Simulation summary

Calculations on As_Te (site 3 of 3) in NbWSTe₃ (space group P3m1) (sublattice concentration 1/12) with r2SCAN+rVV10 yield a density of states within about 0.4 eV of the Fermi level of 0.460 states/eV per atom.

Calculations on O substituting for N (site 4 of 4) in Ta3Mo3N4 (space group P4mm) (12.5% O) with r2SCAN+D3(BJ)-ATM yield a density of states within about 0.4 eV of the Fermi level of 0.308 states/eV per atom.

With PBEsol, we obtain for BaNb₃O₆ (space group Cm) a density of states within about 0.4 eV of the Fermi level of 0.410 states/eV per atom.

With rev-vdW-DF2, we obtain for a neutral Ti-on-Hf antisite in HfTiSi4 (space group Amm2) (30-atom cell) a density of states within about 0.4 eV of the Fermi level of 0.273 states/eV per atom.